Compound	Case	Method	Peak restoring force on the SiCl group [eV/Å]	Height gain of the SiCl at peak restoring force [Å]	off-normal angle of the SiCl trajectory as it gets clear of the surface [°]	E_trans,∥(SiCl) on clearing the surface [eV]	Rotational and vibrational kinetic energy of SiCl on leaving the surface [eV]	Slab kinetic energy as SiCl clears the surface [eV]
Si0.5Ge0.5(100)-(2×1) with one H per dimer atom and 3.3 Cl per nm² substituted for H	recoil ejection of SiCl from the surface, kick along the outward normal to the group SiCl as a whole, which has 3 Si-Ge bonds to the surface and whose Si lies 1.93 Å below the highest atom, 1.22 nm² cell at 0 K, one trajectory after a recoil of 8.046 eV	r²SCAN molecular dynamics	4.17	1.08	49	0.45	0.22	0.64